1. manganese palladium antimonide MnPd2Sb (space group Fm-3m, no. 225), same cell size and shape as MnCo2Sb: PW91 density of states within about 0.2 eV of the Fermi energy 0.404 states/eV per atom, ⟨vF⟩ 5.885 10⁵ m/s, spin polarisation near the Fermi level -12.23 %, max. atomic spin moment ms 3.592 μB
2. Ni-Cu-Sn compound Ni3Cu3Sn2 (space group Pm, no. 6): DFT (PBE) density of states within about 0.2 eV of the Fermi energy 0.493 states/eV per atom
3. PtCo3Ge2Si2 (space group Pm, no. 6), -2% [001] uniaxial strain: DFT (PBEsol) density of states within about 0.2 eV of the Fermi energy 0.489 states/eV per atom, strain energy per atom 3.134 meV atom⁻¹, stress along the uniaxial loading direction (positive for tension) -3.473 GPa
4. InGaNAs (space group R3m, no. 160), -1% (11-20) biaxial strain: DFT (LDA) density of states within about 0.2 eV of the Fermi energy 0.288 states/eV per atom, strain energy per atom 1.906 meV atom⁻¹, average in-plane stress (tensile positive) -1.561 GPa
5. La-Ru-Pb compound LaRu3Pb2 (space group P6/mmm, no. 191): DFT (r2SCAN) density of states within about 0.2 eV of the Fermi energy 0.891 states/eV per atom, spin polarisation near the Fermi level -48.99 %, max. atomic spin moment ms 0.781 μB
6. Fe-Co-Pt-Ni compound FeCoPtNi (space group Pmmm, no. 47), -1% (001) biaxial strain: DFT (PBEsol) density of states within about 0.2 eV of the Fermi energy 0.698 states/eV per atom, spin polarisation near the Fermi level -38.19 %, max. atomic spin moment ms 2.815 μB, strain energy per atom 2.768 meV atom⁻¹, average in-plane stress (tensile positive) -3.489 GPa
7. Ag-Cu-Al compound AgCuAl2 (space group P4mm, no. 99), +3% [100] uniaxial strain: DFT (r2SCAN) density of states within about 0.2 eV of the Fermi energy 0.339 states/eV per atom
8. barium niobium tin oxide Ba2NbSnO6 (space group P4/mmm, no. 123), -0.75% (001) biaxial strain: DFT (PBEsol) (remark: doubtful) density of states within about 0.2 eV of the Fermi energy 0.257 states/eV per atom, average in-plane stress (tensile positive) -1.737 GPa
9. manganese zinc oxide MnZnO2 (space group P3m1, no. 156): rSCAN density of states within about 0.2 eV of the Fermi energy 0.049 states/eV per atom, spin polarisation near the Fermi level 79.21 %, max. atomic spin moment ms 4.444 μB
10. lead cadmium telluride PbCdTe2 (space group R-3m, no. 166), +0.75% (0001) biaxial strain: DFT (PBEsol) (remark: doubtful) density of states within about 0.2 eV of the Fermi energy 0.121 states/eV per atom
11. HfZr2TiSi4 (space group Pm), +0.8% biaxial strain in the (100) plane: DFT (PBE) density of states within about 0.2 eV of the Fermi energy 0.265 states/eV per atom
12. Ag-Cu-Sn compound Ag5CuSn2 (space group Pmm2, no. 25), -1% (100) biaxial strain: DFT (PBE) density of states within about 0.2 eV of the Fermi energy 0.252 states/eV per atom, strain energy per atom 1.060 meV atom⁻¹, average in-plane stress (tensile positive) -1.025 GPa
13. IrAuAg2 (space group Pmm2): optB88-vdW density of states within about 0.2 eV of the Fermi energy 0.681 states/eV per atom
14. tantalum niobium telluride TaNbTe5 (space group Pm, no. 6): SCAN density of states within about 0.2 eV of the Fermi energy 0.687 states/eV per atom
15. scandium telluride ScTe (space group P63/mmc, no. 194), -1.5% [11-20] uniaxial strain: DFT (r2SCAN) density of states within about 0.2 eV of the Fermi energy 0.559 states/eV per atom, strain energy per atom 1.181 meV atom⁻¹, stress along the uniaxial loading direction (positive for tension) -0.985 GPa
16. BaFe2HfO6 (space group P4/mmm), on the lattice of BaAl2HfO6: DFT (PBEsol) density of states within about 0.2 eV of the Fermi energy 0.507 states/eV per atom, spin polarisation near the Fermi level -48.61 %, max. atomic spin moment ms 1.794 μB